Formula	Theory	Result
a-Pt₀.₅₀Si₀.₅₀/Si (contact sample 1, dopant: Sb_Si, plane 1, site 1, NN: 4 Si)	r2SCAN (VASP, unrelaxed)	E_seg (bulk → site) -0.91 eV; electron Schottky barrier shift Δφ_Bn -0.354 eV
In substituting for Ge at the interface of amorphous Ti₀.₅₀(Si,Ge)0.50 on Si₀.₅Ge₀.₅ (plane 1, site 4, 3 Ti and 3 Si neighbors, wide sample 4)	HSE06 (VASP, unrelaxed, spin orbit: False)	E_seg (bulk → site) -0.9 eV; electron Schottky barrier shift Δφ_Bn 0.012 eV
As for Ge in the film (site 7, with 8 Ti and 1 Si as neighbours) at a contact of amorphous Ti0.62(Si,Ge)0.38 on Si0.5Ge0.5, sample 1	r2SCAN (VASP, unrelaxed, k points: 2)	E_seg (bulk → site) -1.35 eV; electron Schottky barrier shift Δφ_Bn -0.001 eV
a-Ti₀.₃₃Si₀.₆₇/Si (contact sample 4, dopant: P_Si, plane 3, site 1, NN: 4 Si)	r2SCAN (our DFT code, unrelaxed, k points: 4)	E_seg (bulk → site) -0.55 eV; electron Schottky barrier shift Δφ_Bn -0.782 eV
atom of boron inserted among 1 Ti and 2 Si neighbours in a void of the amorphous Ti₀.₅₀Si₀.₅₀ contact film on Si (sample no. 4, site no. 2)	HSE06 + spin-orbit coupling	E_seg (bulk → site) -1.02 eV; electron Schottky barrier shift Δφ_Bn 0.310 eV
substitutional selenium impurity at the a-Ti₀.₅₀(Si,Ge)0.50-on-Si₀.₅Ge₀.₅ contact (sample 13, atomic plane 3, Si site 2, first shell of 1 Ge and 3 Si)	HSE06 + spin-orbit coupling	E_seg (bulk → site) -1.78 eV; electron Schottky barrier shift Δφ_Bn -0.640 eV
P for Ge in the film (site 3, with 4 Ti and 2 Si as neighbours) at a contact of amorphous Ti0.33(Si,Ge)0.67 on Si0.5Ge0.5, sample 3	HSE06 + spin-orbit coupling	E_seg (bulk → site) -1.24 eV; electron Schottky barrier shift Δφ_Bn -0.125 eV
a-Ti₀.₃₃Si₀.₆₇/Si (contact sample 3, dopant: As_Si, plane 4, site 1, NN: 4 Si)	r2SCAN (our DFT code, on VASP's structure)	E_seg (bulk → site) -0.41 eV; electron Schottky barrier shift Δφ_Bn -0.910 eV
a-Mo₀.₃₃Si₀.₆₇/Si (contact sample 3, dopant: Sn_Si, plane 5, site 1, NN: 4 Si)	HSE06 + spin-orbit coupling	E_seg (bulk → site) 0.12 eV; electron Schottky barrier shift Δφ_Bn -0.051 eV
Al for Si in plane 2 (site 2, with 4 Si as neighbours) at a contact of amorphous Ti0.33Si0.67 on Si, sample 4	HSE06 + spin-orbit coupling	E_seg (bulk → site) -0.69 eV; electron Schottky barrier shift Δφ_Bn 0.430 eV
phosphorus impurity replacing the silicon atom at site 1 (surrounded by 4 Si) in atomic layer 4 of sample 3 of an amorphous Ni₀.₅₀(Si,Ge)0.50 contact to Si₀.₅Ge₀.₅	r2SCAN (VASP, relaxed, k points: 4)	E_seg (bulk → site) -0.52 eV; electron Schottky barrier shift Δφ_Bn -0.501 eV; change in volume relative to the undoped structure -0.954 Å³
Sb for Ge in plane 2 (site 4, with 1 Ti, 3 Ge and 1 Si as neighbours) at a contact of amorphous Ti0.33(Si,Ge)0.67 on Si0.5Ge0.5, sample 4	HSE06 + spin-orbit coupling	E_seg (bulk → site) -0.4 eV; electron Schottky barrier shift Δφ_Bn -0.236 eV
substitutional gallium impurity at the a-Ti₀.₅₀(Si,Ge)0.50-on-Si₀.₅Ge₀.₅ contact (sample 3, atomic plane 2, Si site 2, first shell of 2 Ge and 2 Si)	r2SCAN (VASP, unrelaxed, k points: 2)	E_seg (bulk → site) -0.33 eV; electron Schottky barrier shift Δφ_Bn 0.320 eV
substitutional gallium impurity at the a-Ni₀.₅₀(Si,Ge)0.50-on-Si₀.₅Ge₀.₅ contact (sample 1, atomic plane 2, Si site 2, first shell of 2 Ge and 2 Si)	HSE06 (VASP, unrelaxed, k points: 2)	E_seg (bulk → site) -0.48 eV; electron Schottky barrier shift Δφ_Bn 0.425 eV
indium replacing silicon at site 1 (surrounded by 3 Ti and 3 Si) in atomic plane 1 of sample 11 of an amorphous Ti₀.₅₀Si₀.₅₀ contact on silicon	r2SCAN (our DFT code, unrelaxed, k points: 4, spin orbit: False)	E_seg (bulk → site) -1.25 eV; electron Schottky barrier shift Δφ_Bn 0.036 eV
Al substituting for Si in atomic layer 1 (site 2, coordinated by 1 Ti, 2 Ge and 2 Si) in sample 2 of an amorphous Ti₀.₃₃(Si,Ge)0.67 contact on Si₀.₅Ge₀.₅	HSE06 + spin-orbit coupling	E_seg (bulk → site) -0.54 eV; electron Schottky barrier shift Δφ_Bn 0.110 eV
a-Mo₀.₃₃Si₀.₆₇/Si (contact sample 1, dopant: As_Si, plane 4, site 1, NN: 4 Si)	HSE06 + spin-orbit coupling	E_seg (bulk → site) -0.5 eV; electron Schottky barrier shift Δφ_Bn -0.587 eV
a-Ti₀.₅₀Si₀.₅₀/Si (contact sample 14, dopant: Ga_Si, plane 2, site 1, NN: 4 Si)	HSE06 + spin-orbit coupling	E_seg (bulk → site) -1.04 eV; electron Schottky barrier shift Δφ_Bn 0.182 eV
a-Ti₀.₅₀Ge₀.₅₀/Ge (contact sample 2, dopant: As_Ge, plane 3, site 1, NN: 4 Ge)	r2SCAN (VASP, unrelaxed, k points: 2)	E_seg (bulk → site) -0.42 eV; electron Schottky barrier shift Δφ_Bn -0.506 eV
amorphous Ti₀.₅₀(Si,Ge)0.50 contact to Si₀.₅Ge₀.₅ with C substituted for Ge at film site 24 (neighbours: 7 Ti, wide sample 6)	r2SCAN (VASP, relaxed)	E_seg (bulk → site) -0.51 eV; electron Schottky barrier shift Δφ_Bn -0.046 eV; change in volume relative to the undoped structure -13.4 Å³
a-Hf₀.₅₀Si₀.₅₀/Si (contact sample 2, dopant: P_Si, plane 5, site 1, NN: 4 Si)	HSE06 + spin-orbit coupling	E_seg (bulk → site) -0.44 eV; electron Schottky barrier shift Δφ_Bn -0.589 eV
substitutional B on Ge site 6 of plane 2, with 3 Ge and 1 Si nearest neighbors, in wide sample 6 of an amorphous Ti₀.₅₀(Si,Ge)0.50 contact to Si₀.₅Ge₀.₅	HSE06 + spin-orbit coupling	E_seg (bulk → site) -0.58 eV; electron Schottky barrier shift Δφ_Bn 0.155 eV
a-Ti₀.₅₀Si₀.₅₀/Si (contact sample 14, dopant: Sb_Si, plane 3, site 4, NN: 4 Si)	HSE06 + spin-orbit coupling	E_seg (bulk → site) -0.75 eV; electron Schottky barrier shift Δφ_Bn -0.110 eV
S_Si in the film at the a-Ti₀.₅₀Si₀.₅₀/Si interface (sample 1, site 1, neighbors: 4 Ti, 1 Si)	HSE06 + spin-orbit coupling	E_seg (bulk → site) -2.76 eV; electron Schottky barrier shift Δφ_Bn 0.05 eV